At the DFT-r2SCAN level, an In atom (bonded to 5 O; 3.00 Å from the defect) at an O vacancy holding one H (charge -1; as H on metal; the missing O was bonded to 2 Ga and 1 Zn; nearest metals Zn at 1.5 Å, Ga at 1.7 Å, Ga at 2.1 Å, In at 3.3 Å and In at 3.8 Å) in low-density amorphous structure of InGaZnO₄ at 5.24 grams per cubic centimetre (remark: not checked against measurements; a learned potential made the glass; metals trap two of the electrons, and in HSE06 such forms are almost never as stable as charge +1; without the cell's charged background, about 0.2 eV higher per unit of positive charge; with the core hole its sign may differ) shows an initial-state In 1s binding-energy shift (relative to its element's mean in the defect-free film) of 0.21 eV and an initial-state In 1s binding-energy shift (relative to the same atom without the defect) of -0.12 eV.